First-principles data

NaLiRh5CuAu4In20 [Cm], (100) surface
functional: r²SCAN
remark: on the NaCuAuIn2 side of (100), C next to Cu, O to In and Na
energy of dissociatively adsorbed CO₂ with adjacent fragments, using the r²SCAN functional: 0.16 eV

monoclinic Pd₁₆B₃ (palladium boride) [C2/c], (001) surface
functional: r²SCAN
remark: on the Pd8B side of (001), C next to Pd, O to B and Pd
energy of dissociatively adsorbed CO₂ with adjacent fragments, using the r²SCAN functional: -1.00 eV

cubic Mg₄Co₇P₆ (magnesium cobalt phosphide) [Im3̄m], (111) surface
functional: r²SCAN
remark: on (111), C next to Co, O to Co and Mg
energy of dissociatively adsorbed CO₂ with adjacent fragments, using the r²SCAN functional: -1.34 eV

tetragonal Li₂Pd₄GeSi (112) surface [P4/mmm]
functional: r²SCAN
remark: on (112), C next to Pd, O to Li, Pd and Si
energy of dissociatively adsorbed CO₂ with adjacent fragments, using the r²SCAN functional: -0.64 eV

SrLaPt6P2 [P2/m], (112) surface
functional: r²SCAN
remark: on (112), C next to Pt and Sr, O to La and Pt
energy of dissociatively adsorbed CO₂ with adjacent fragments, using the r²SCAN functional: -0.24 eV

monoclinic Ni₈In₃GaN₂ (nickel indium gallium nitride) [P2₁/m], (001) surface
functional: r²SCAN
remark: on (001), C next to Ni, O to Ga, In and Ni
energy of dissociatively adsorbed CO₂ with adjacent fragments, using the r²SCAN functional: -0.48 eV